formula  space group  method  remark  net moment [μB per atom]
Zr5Ge3O16  P-4, #81  PBEsol  -  0.00
La2Cu3O6  Cmmm, #65  PBEsol  -  0.00
Na3Zn2SbO6  C2/m, #12  r2SCAN  -  0.00
Na3VSe4  I-42d, #122  r2SCAN+rVV10  -  0.00
TiV2Te3  P6_322, #182  r2SCAN+D4  -  0.00
Fe5Co4  I4/mmm, #139  r2SCAN  -  2.39
Ce3SiN4  I4/mcm  r2SCAN  the magnetic order is undecided  0.28
TiCo6Ge6  P6/mmm, #191  r2SCAN  the magnetic order is undecided  0.07
CsGdCo4Si4  P4/mmm, #123  r2SCAN  -  0.00
SrCa2O2(O2)  P4/nmm, #129  r2SCAN  -  0.00
W2Si  P4/mmm, #123  r2SCAN  -  0.00
MgGaS2Cl  P-3m1, #164  r2SCAN+rVV10  -  0.00
CsBa6Zr7O21  R-3, #148  r2SCAN  -  0.03
Au18Al17AsS36  P-3m1, #164  B3LYP  -  0.00
CsRb2Sc2AlF12  P-1, #2  r2SCAN  -  0.00
PbTi3O7  P2_1/m, #11  HSE06  -  0.00